At the HSE06 on r2SCAN geometries level, Mg on Si's site at the Lomer edge dislocation in Si in Fd-3m (Burgers vector 1/2⟨110⟩, line along ⟨110⟩, glide plane (001), core structure: 5/7 ring, one defect per 15.4 Å of line) (remark: the same calculation in r2SCAN missed its lab check; the crystal between the cell's cores is strongly sheared) shows a dislocation binding energy of the defect with charge -1, positive if attractive of 1.98 eV and a dislocation binding energy of the defect with charge -2, positive if attractive of 2.13 eV.